r2SCAN+rVV10 gives ZrCl4 adsorbed on bare InAs(110) (coverage 0.64 per nm², intact) a shortest bond length between an Zr atom of the adsorbate and an As atom of the surface of 2.72 Å, a shortest bond length between an Cl atom of the adsorbate and an In atom of the surface of 2.71 Å and a largest change in Zr-Cl bond length on adsorption of 0.195 Å.